DFT results

formula & symmetry & case & theory & remark & result \\
\hline
Ru2Al2Co & R3m & - & MACE-MPA-0 (machine-learned potential) & - & C44 67.56 GPa; Voigt-Reuss-Hill Poisson ratio ν_VRH 0.293; polycrystalline P-wave velocity 6.134 km s⁻¹; shear sound speed (polycrystalline) 3.318 km s⁻¹; Debye temperature from elastic constants 460.4 K \\
rhombohedral Sc8AsP3S4 & R-3m, #166 & - & PET-OMAD-S (machine-learned potential) & - & C44 85.47 GPa; Voigt-Reuss-Hill Poisson ratio ν_VRH 0.244; polycrystalline P-wave velocity 6.891 km s⁻¹; shear sound speed (polycrystalline) 4.012 km s⁻¹; Debye temperature from elastic constants 507.3 K \\
trigonal LaTaSbO6 & P312, #149 & at the lattice parameters of LaRuSbO6 & CHGNet 0.3.0 (machine-learned potential) & - & C44 37.31 GPa; Voigt-Reuss-Hill Poisson ratio ν_VRH 0.405; polycrystalline P-wave velocity 4.775 km s⁻¹; shear sound speed (polycrystalline) 1.905 km s⁻¹; Debye temperature from elastic constants 265.9 K \\
rhombohedral LaRu2FeO6 & R3, #146 & - & PET-OMat-S (machine-learned potential) & - & C44 47.85 GPa; Voigt-Reuss-Hill Poisson ratio ν_VRH 0.381; polycrystalline P-wave velocity 5.747 km s⁻¹; shear sound speed (polycrystalline) 2.524 km s⁻¹; Debye temperature from elastic constants 372.0 K \\
rhombohedral Pd2AuBi4 & R-3m, #166 & - & MACE-MPA-0 (machine-learned potential) & - & C44 21.04 GPa; Voigt-Reuss-Hill Poisson ratio ν_VRH 0.383; polycrystalline P-wave velocity 2.676 km s⁻¹; shear sound speed (polycrystalline) 1.165 km s⁻¹; Debye temperature from elastic constants 132.7 K \\
rhombohedral Hf5Si2N3 & R-3m, #166 & - & PET-OMat-S (machine-learned potential) & - & C44 130.0 GPa; Voigt-Reuss-Hill Poisson ratio ν_VRH 0.284; polycrystalline P-wave velocity 5.083 km s⁻¹; shear sound speed (polycrystalline) 2.793 km s⁻¹; Debye temperature from elastic constants 382.3 K \\
rhombohedral Mo2SnGe & R3m, #160 & - & PET-OMat-S (machine-learned potential) & - & C44 81.85 GPa; Voigt-Reuss-Hill Poisson ratio ν_VRH 0.347; polycrystalline P-wave velocity 4.929 km s⁻¹; shear sound speed (polycrystalline) 2.386 km s⁻¹; Debye temperature from elastic constants 308.0 K \\
tetragonal YCuZnGe2 & I4mm, #107 & - & PET-OMat-S (machine-learned potential) & - & C44 29.49 GPa; Voigt-Reuss-Hill Poisson ratio ν_VRH 0.380 \\
rhombohedral Al5NAs2P2 & R3m, #160 & - & PET-OMat-S (machine-learned potential) & - & C44 34.49 GPa; Voigt-Reuss-Hill Poisson ratio ν_VRH 0.331; theoretical Vickers hardness (Hv, empirical model) 4.699 GPa; polycrystalline P-wave velocity 6.369 km s⁻¹; shear sound speed (polycrystalline) 3.198 km s⁻¹; Debye temperature from elastic constants 395.5 K \\
rhombohedral AgLi2InF6 & R3, #146 & - & SevenNet-0 (machine-learned potential) & - & C44 4.34 GPa; Voigt-Reuss-Hill Poisson ratio ν_VRH 0.350; polycrystalline P-wave velocity 2.805 km s⁻¹; shear sound speed (polycrystalline) 1.348 km s⁻¹; Debye temperature from elastic constants 190.9 K \\
tetragonal Fe3CoPdNi & P4mm, #99 & - & EAM (force field) & doubtful: it relaxed to a cell whose proportions differ from the given one's by over 8% & C44 107.2 GPa; Voigt-Reuss-Hill Poisson ratio ν_VRH 0.350 \\
tetragonal Zr5Cu2Zn & I4/mmm, #139 & - & PET-OMat-S (machine-learned potential) & - & C44 52.47 GPa; Voigt-Reuss-Hill Poisson ratio ν_VRH 0.324; polycrystalline P-wave velocity 4.576 km s⁻¹; shear sound speed (polycrystalline) 2.336 km s⁻¹; Debye temperature from elastic constants 291.9 K \\
tetragonal W4Ni & I4/m, #87 & - & SevenNet-l3i5 (machine-learned potential) & - & C44 100.5 GPa; Voigt-Reuss-Hill Poisson ratio ν_VRH 0.375; polycrystalline P-wave velocity 4.554 km s⁻¹; shear sound speed (polycrystalline) 2.035 km s⁻¹; Debye temperature from elastic constants 274.4 K \\
MgPd4Zn3 & P4/mmm & - & MACE-MPA-0 (machine-learned potential) & - & C44 71.36 GPa; Voigt-Reuss-Hill Poisson ratio ν_VRH 0.360; polycrystalline P-wave velocity 4.224 km s⁻¹; shear sound speed (polycrystalline) 1.978 km s⁻¹; Debye temperature from elastic constants 269.8 K \\
tetragonal HfTiNbSn & P4mm, #99 & - & PET-OMAD-S (machine-learned potential) & - & C44 60.44 GPa; Voigt-Reuss-Hill Poisson ratio ν_VRH 0.351; polycrystalline P-wave velocity 4.206 km s⁻¹; shear sound speed (polycrystalline) 2.016 km s⁻¹; Debye temperature from elastic constants 252.8 K \\
rhombohedral Hf2Zr2C3O & R-3m, #166 & at p = 15 GPa & PET-OMAD-S (machine-learned potential) & - & C44 196.0 GPa; Voigt-Reuss-Hill Poisson ratio ν_VRH 0.257; polycrystalline P-wave velocity 6.686 km s⁻¹; shear sound speed (polycrystalline) 3.825 km s⁻¹; Debye temperature from elastic constants 559.8 K \\